Calculated properties

Crystal & Space group & System & Functional & Result \\
\hline
orthorhombic Ag$_{2}$Sb$_{2}$TeSe & Pmc2$_{1}$ & SL with (m, n) = (1, 1) & r2SCAN & average distance between Se and its 4 nearest neighbours 2.627 Å \\
monoclinic Tl$_{2}$Ag$_{2}$SeS & P2$_{1}$/m & SL with (m, n) = (2, 2) & HSE06 & average distance between Se and its 4 nearest neighbours 2.790 Å; average distance between S and its 4 nearest neighbours 2.677 Å \\
monoclinic SrY$_{2}$Se$_{2}$S$_{2}$ & P2 & SL with (m, n) = (2, 2) & HSE06 & average distance between Se and its 4 nearest neighbours 2.909 Å; average distance between S and its 4 nearest neighbours 2.826 Å \\
orthorhombic TlRbLi$_{2}$TeSe & Pmm2 & SL with (m, n) = (3, 3) & PBEsol & average distance between Se and its 4 nearest neighbours 2.596 Å \\
orthorhombic CuInSeS & Pmm2 & SL with (m, n) = (3, 3) & r2SCAN & average distance between Se and its 4 nearest neighbours 2.514 Å \\